Computed values

r²SCAN run on MgPRu (space group #129) finished: wavelength of the dip in reflectivity = 420 nm, R at the reflectance dip = 37 %
r²SCAN run on Al5LaNiPd (space group #44) finished: wavelength of the dip in reflectivity = 690 nm, R at the reflectance dip = 52 %
r²SCAN run on Fe4Ti3Zn (space group #123) finished: wavelength of the dip in reflectivity = 480 nm, R at the reflectance dip = 47 %
r²SCAN run on RuScZr (space group #12) finished: wavelength of the dip in reflectivity = 490 nm, R at the reflectance dip = 50 %
r²SCAN run on ordered RhGa0.8Al0.2 (space group #123) finished: wavelength of the dip in reflectivity = 620 nm, R at the reflectance dip = 42 %
r²SCAN+rVV10 run on CsCl-type PbTe finished: wavelength of the dip in reflectivity = 410 nm, R at the reflectance dip = 48 %
r²SCAN run on H2NSc2 (space group #164) finished: wavelength of the dip in reflectivity = 500 nm, R at the reflectance dip = 26 %
r²SCAN run on AsPt4Si2Sr2 (space group #119) finished: wavelength of the dip in reflectivity = 480 nm, R at the reflectance dip = 37 %
r²SCAN run on MgPt5Sc6 (space group #71) finished: wavelength of the dip in reflectivity = 390 nm, R at the reflectance dip = 28 %
r²SCAN run on AlInSc (space group #187) finished: wavelength of the dip in reflectivity = 420 nm, R at the reflectance dip = 49 %
r²SCAN run on La3IrSn3Ge2 (space group P-62m) finished: wavelength of the dip in reflectivity = 630 nm, R at the reflectance dip = 47 %
r²SCAN run on NPdSr (space group #131) finished: wavelength of the dip in reflectivity = 520 nm, R at the reflectance dip = 21 %
r²SCAN run on LaPd2 (space group Cmcm) finished: wavelength of the dip in reflectivity = 560 nm, R at the reflectance dip = 44 %
r²SCAN run on B2DyRu3 (space group #191) finished: wavelength of the dip in reflectivity = 510 nm, R at the reflectance dip = 42 %
r²SCAN run on IrRhScTi (space group #216) finished: wavelength of the dip in reflectivity = 490 nm, R at the reflectance dip = 39 %
r²SCAN run on CrRhTiZn (space group #216) finished: wavelength of the dip in reflectivity = 450 nm, R at the reflectance dip = 48 %
r²SCAN run on MnP-type GePt (space group #62) finished: wavelength of the dip in reflectivity = 620 nm, R at the reflectance dip = 48 %
r²SCAN run on Sc2MnPtC (space group P4/mmm) finished: wavelength of the dip in reflectivity = 490 nm, R at the reflectance dip = 38 %
r²SCAN run on InNiPtZn (space group #216) finished: wavelength of the dip in reflectivity = 640 nm, R at the reflectance dip = 43 %
r²SCAN run on Ca4GePt3 (space group #25) finished: wavelength of the dip in reflectivity = 690 nm, R at the reflectance dip = 42 %
r²SCAN run on Zr3Cu2Ga4 (space group C2/m) finished: wavelength of the dip in reflectivity = 410 nm, R at the reflectance dip = 42 %
r²SCAN run on HfNiRhZn (space group I-4m2) finished: wavelength of the dip in reflectivity = 500 nm, R at the reflectance dip = 45 %
r²SCAN run on Ag4AuMg5 (space group #123) finished: wavelength of the dip in reflectivity = 670 nm, R at the reflectance dip = 70 %
r²SCAN+rVV10 run on Sr4AuSb2 (space group R-3m) finished: wavelength of the dip in reflectivity = 580 nm, R at the reflectance dip = 30 %
r²SCAN run on Mn5PdS8 (space group #216) finished: wavelength of the dip in reflectivity = 550 nm, R at the reflectance dip = 31 %
r²SCAN+rVV10 run on Bi3S4 (space group R-3m) finished: wavelength of the dip in reflectivity = 700 nm, R at the reflectance dip = 26 %
r²SCAN run on AsSeY (space group #62) finished: wavelength of the dip in reflectivity = 430 nm, R at the reflectance dip = 33 %
r²SCAN+rVV10 run on Ba2Bi2La2P (space group #139) finished: wavelength of the dip in reflectivity = 430 nm, R at the reflectance dip = 35 %
r²SCAN run on Mg2Cu3In3 (space group P63/mcm) finished: wavelength of the dip in reflectivity = 620 nm, R at the reflectance dip = 74 %
r²SCAN run on AgIn3IrPtY3 (space group #174) finished: wavelength of the dip in reflectivity = 390 nm, R at the reflectance dip = 47 %
r²SCAN run on BaSrCa2Rh (space group P4/mmm) finished: wavelength of the dip in reflectivity = 450 nm, R at the reflectance dip = 43 %
r²SCAN run on AuInSn (space group #62) finished: wavelength of the dip in reflectivity = 420 nm, R at the reflectance dip = 66 %